Simulation summary

Calculations on an O atom (bonded to 1 Ga and 2 Zn; 2.89 Å from the defect) at an O vacancy holding one H (charge -1; as H on metal; the missing O was bonded to 2 In and 1 Ga; nearest metals Ga at 1.7 Å, In at 1.9 Å, Ga at 3.3 Å, Zn at 3.6 Å and In at 3.7 Å) in amorphous InGaZnO4 of low density (4.75 g/cm³) with LAK on r2SCAN geometries (remark: such values missed their lab check; a learned potential made the glass; it may ionize in a larger cell; metals trap two of the electrons, and in HSE06 such forms are almost never as stable as charge +1) yield a ¹⁷O quadrupolar coupling constant C_Q of 4.71 MHz.